Ge3Si13 (space group P1) by r²SCAN => net spin moment 0.00 μ_B/atom
Ag2BeSnSe4 (space group I-42m) by HSE => net spin moment 0.00 μ_B/atom
LuAl3C3 (space group P63/mmc, No. 194) by r2SCAN+rVV10 => net spin moment 0.00 μ_B/atom
KTeF5 (space group Pbcm, No. 57) by r2SCAN+rVV10 => net spin moment 0.00 μ_B/atom
CuHg2InS4 (space group I-42m, No. 121) by r²SCAN => net spin moment 0.00 μ_B/atom
YAlCO (space group R-3m) by r2SCAN+rVV10 => net spin moment 0.00 μ_B/atom
zinc blende ZnO by r2SCAN+rVV10 => net spin moment 0.00 μ_B/atom; vs measured: ZnO (P63mc): saturation moment per atom = 0.0045 μB (298 K, defect-induced, 480 nm sputtered oxygen-tuned film; thicker films diamagnetic, SQUID magnetometry)
half-Heusler TiPdSn by r2SCAN+rVV10 => net spin moment 0.00 μ_B/atom
Pd4AuB (space group C2/c, No. 15) by r²SCAN => net spin moment 0.00 μ_B/atom
YCo3Ni2 (space group P6/mmm) by r²SCAN => net spin moment 0.97 μ_B/atom
InGa2S4 (space group Fd-3m) by r²SCAN => net spin moment 0.00 μ_B/atom
MgPtGa4 (space group Cmcm, No. 63) by r2SCAN+rVV10 => net spin moment 0.00 μ_B/atom
Li4MnFe3O8 (space group C2/m, No. 12) by r2SCAN+U => net spin moment 0.00 μ_B/atom
CaRu2As2 (space group I4/mmm, No. 139) by r2SCAN+rVV10 => net spin moment 0.00 μ_B/atom
Ag2CuSbS4 (space group I-42m) by r²SCAN => net spin moment 0.00 μ_B/atom
Li2Se2 (space group P-1) by r²SCAN => net spin moment 0.00 μ_B/atom
Al2TeSe (space group R3m) by r2SCAN+rVV10 => net spin moment 0.00 μ_B/atom
Ba2(CN2)Br2 (space group C2/m, No. 12) by rev-vdW-DF2 => net spin moment 0.00 μ_B/atom
orthorhombic LuNiO3 by r²SCAN => net spin moment 0.20 μ_B/atom
La2ZrO5 (space group Pnma, No. 62) by r²SCAN => net spin moment 0.00 μ_B/atom
Ag3InGa2Se6 (space group I-4, No. 82) by r²SCAN => net spin moment 0.00 μ_B/atom
In4SnSe8 (space group P-4, No. 81) by r2SCAN+rVV10 => net spin moment 0.00 μ_B/atom
Y3AlSe6 (space group Cmc21, No. 36) by r²SCAN => net spin moment 0.00 μ_B/atom
NaGaW2O8 (space group P2/c, No. 13) by HSE => net spin moment 0.00 μ_B/atom